Computed values

Zr₂TiC₂ [C2/m, no. 12], neutral Vac_{Ti}, 30-atom host supercell, chemical potentials taken from the elemental phases | r2SCAN+SOC (remark: doubtful: it includes the strain energy of another functional's geometry) | E_f 4.62 eV
(101) W₃B₂ surface [P4/mbm, no. 127], film 9.7 angstroms in thickness | r2SCAN+SOC | workfunction 4.28 eV
AuAl [Pnma, no. 62] | r²SCAN | D_calc 10.79 g/cc | average distance from each atom to its closest neighbor 2.588 Å | Au–neighbour distance averaged over the 10 closest atoms 2.821 Å [measured: AuAl (distorted MnP (B31) type, P21/m): density = 11 g/cm³ (X-ray density, Guinier X-ray diffraction)]
CsAuTe [Pmma], (001) surface, 14.5 Å film | r²SCAN | EA 2.08 eV